First-principles data

Within SOGGA, K₂HgBr₂Cl₂ (C2/m, monoclinic) (remark: doubtful: it includes the strain energy of another functional's geometry) is found to have an energy of mixing from K2HgCl4 and K2HgBr4 in the C2/m structure of 1.799 meV/atom.